Compound & Case & Method & Remark & Result \\
\hline
bare Cu(111) & Br atom (bonded to Hf, and to Cu of the surface; one of 2 alike) of intact adsorbed HfBr4, coverage 1.14 per nm² & r²SCAN on r²SCAN+rVV10 geometries & - & ground-state q_Bader(Br) -0.56 e; atoms-in-molecules (AIM) charge on Br with the core vacancy present and its charge counted 0.01 e; Bader electrons gained by the adsorbate upon core-hole creation (overestimates the charge transfer) 0.64 \\
amorphous indium zinc oxide with an atomic In:Zn ratio of 1:3 & O atom (neighbours Zn at 2.03 Å (which has 5 O), In at 2.04 Å (5 O), Zn at 2.05 Å (4 O), Zn at 2.11 Å (4 O); 2.87 Å from the defect) at interstitial H (charge -1; as H on metal; nearest metals Zn at 1.7 Å, Zn at 1.8 Å, In at 2.7 Å, Zn at 2.7 Å and Zn at 2.9 Å) & r2SCAN & not checked against measurements; a learned potential made the glass; usually not the lowest form at this charge; without the cell's charged background, about 0.2 eV higher per unit of positive charge; with the core hole its sign may differ & O 1s binding energy shift without final-state effects, relative to the O average in the defect-free film 0.23 eV; initial-state O 1s core-level shift (CLS) from the same atom's binding energy in the pristine structure 0.41 eV \\
(100)-oriented tetragonal HfO₂ film (P42/nmc) sandwiched between short-circuited titanium-terminated TiN(111) electrodes & 8 cation planes thick, clamped to the polar phase's lattice, pseudocubic indices, fourfold axis in the plane along the polar phase's long axis, rock-salt TiN strained to fit the film, abrupt single-domain model & PBEsol with a finer k-mesh on r²SCAN+rVV10 geometries & not checked against measurements & relative energy E_rel (reference: same electrode/film/electrode stack with a polar film) 39 meV per formula unit \\
gas-phase reaction AlH2(MeCp) → AlH + cyclo[C(CH3)CHCH2CHCH] & - & ωB97M-V//PBE0-D3(BJ) & this method missed its lab check on main-group barriers; a bond opens before this saddle, over an unknown barrier & enthalpy barrier at 298 K for one step 215.4 kJ/mol \\
a-Si₃N₄ with 4.3 NH₂/nm² and 4.3 NH/nm² & butanoic acid adsorbed, 1.16 nm² cell & transition-state theory on ωB97M-V//r²SCAN+rVV10 & not checked against measurements; one patch of a glass that a learned potential made; the slab has a lower form & kB T² d ln k_des/dT for molecular desorption at 250 °C 1.01 eV; common logarithm of k_des in s⁻¹ for the molecularly adsorbed species leaving intact at 150 °C 6.1; common logarithm of k_des in s⁻¹ for the molecularly adsorbed species leaving intact at 250 °C 8.5; common logarithm of k_des in s⁻¹ for the molecularly adsorbed species leaving intact at 350 °C 10.0; common logarithm of k_des in s⁻¹ for the molecularly adsorbed species leaving intact at 450 °C 11.1 \\
dangling bond on an As atom bonded to one Al, one Ga and one In, near the interface of Al₂O₃ with As-terminated In₀.₅Ga₀.₅As(001) & 1.0 Å into the In0.5Ga0.5As from interface 2, the lower As-terminated (001) face of In0.5Ga0.5As against Al2O3, total charge 0, reaction: As-H + HF → As-F + H2 & HSE06 & one path at one site in one model; an end point may not be fully relaxed; not checked against measurements & final-state energy relative to the isolated neutral passivated site and gas-phase HF 1.06 eV; reaction energy at infinite separation of reactants and products 0.52 eV \\
the reaction Al(CH3CH(CH2)CH3)F* → Al(CH3CH(CH2)CH3)* + F* on Al-terminated Al3Ta(110) & - & rev-vdW-DF2 & - & r(Al···F) of the scissile bond in the transition structure 2.51 Å; absolute value of the transition-state imaginary frequency, frozen slab 95 1/cm; net charge on the adsorbate at the saddle point (Bader partitioning) -0.57 e; ZPE difference between transition state and initial state -0.01 eV \\
amorphous In-Ga-Zn oxide (In:Ga:Zn = 1:1:2) & Zn atom (neighbours O at 1.99, 2.03, 2.05 and 2.07 Å; H at 1.71 Å; nearest metal Zn at 2.91 Å; 1.71 Å from the defect) at interstitial H (charge 0; as H on metal; nearest metals Zn at 1.7 Å, Zn at 1.7 Å, Ga at 2.7 Å, Zn at 3.1 Å and In at 3.2 Å) & LAK on r²SCAN geometries & a learned potential made the glass; the structure isn't a minimum in HSE06; this form is never the stable one in HSE06 & s contribution to the local spin moment in the PAW sphere -0.006 electrons; p-projected spin density integrated over the atomic PAW sphere 0.002 electrons; d component of the site-projected spin magnetisation (PAW sphere) 0.067 electrons \\